| compound | symmetry | case | functional | remark | result |
|---|---|---|---|---|---|
| MgK2H4 | I4/mmm, tetragonal | magnesium self-interstitial (Mg_i) | r²SCAN with HSE06 band edges | further charges may be stable | N_unpaired (q = +2) 0.00; N_unpaired (q = +1) 1; N_unpaired (q = 0) 0.00 |
| Nb2Se9 | P-1 | Nb vacancy, site 2i at 0.41 0.4 0.36 | r²SCAN+rVV10 with HSE06 band edges | further charges may be stable | N_unpaired (q = 0) 1; N_unpaired (q = -1) 0.00; N_unpaired (q = -3) 0.00 |
| WSc2O6 | P42/mnm, tetragonal | substitutional manganese on the scandium site (Mn_Sc) | r²SCAN with HSE06 band edges | further charges may be stable | N_unpaired (q = +3) 1; N_unpaired (q = +2) 2; N_unpaired (q = +1) 3; N_unpaired (q = 0) 4; N_unpaired (q = -1) 5 |
| Sr4As2O | I4/mmm, tetragonal | vacancy on the strontium sublattice (V_Sr), Wyckoff position 4c at (0, 0.5, 0) | r²SCAN+rVV10 with HSE06 band edges | further charges may be stable | N_unpaired (q = -1) 1; N_unpaired (q = -2) 0.00 |
| AlY3O6 | Cmc21, orthorhombic | substitutional magnesium on the aluminum site (Mg_Al) | r²SCAN with HSE06 band edges | further charges may be stable | N_unpaired (q = 0) 1; N_unpaired (q = -1) 0.00 |
| Ca3(PO4)2 (tricalcium phosphate) | R-3m, rhombohedral | substitutional lithium on the calcium site (Li_Ca), Wyckoff position 6c at (0, 0, 0.2) | r²SCAN with HSE06 band edges | further charges may be stable | N_unpaired (q = 0) 1; N_unpaired (q = -1) 0.00 |
| ordered Sr2.5Ca0.5AlO4F | Fmm2, orthorhombic | substitutional chromium on the aluminum site (Cr_Al) | r²SCAN with HSE06 band edges | - | N_unpaired (q = +3) 0.00; N_unpaired (q = +2) 1; N_unpaired (q = +1) 2; N_unpaired (q = 0) 3; N_unpaired (q = -1) 4; N_unpaired (q = -2) 5 |
| wurtzite zinc telluride | P63mc, hexagonal | tellurium self-interstitial (Te_i) | r²SCAN+rVV10 with HSE06 band edges | - | N_unpaired (q = +1) 1; N_unpaired (q = 0) 0.00; N_unpaired (q = -2) 0.00 |
| GaCuTeSe | Cc, monoclinic | vacancy on the gallium sublattice (V_Ga) | r²SCAN+rVV10 with HSE06 band edges | further charges may be stable | N_unpaired (q = -1) 0.00; N_unpaired (q = -2) 1; N_unpaired (q = -3) 0.00 |
| PtN2S2 | C2/m, monoclinic | substitutional oxygen on the nitrogen site (O_N) | r²SCAN+rVV10 with HSE06 band edges | - | N_unpaired (q = +1) 0.00; N_unpaired (q = 0) 1 |
| antifluorite sodium sulphide | Fm-3m, cubic | substitutional oxygen on the sulfur site (O_S) | r²SCAN with HSE06 band edges | - | N_unpaired (q = +1) 1; N_unpaired (q = 0) 0.00 |
| ordered Mg0.125Zn0.875O | P3m1, trigonal | substitutional cerium on the zinc site (Ce_Zn), on the 1b lattice site, (x, y, z) = (1/3, 2/3, 0.5) | r²SCAN with HSE06 band edges | further charges may be stable | N_unpaired (q = +2) 0.00; N_unpaired (q = +1) 1 |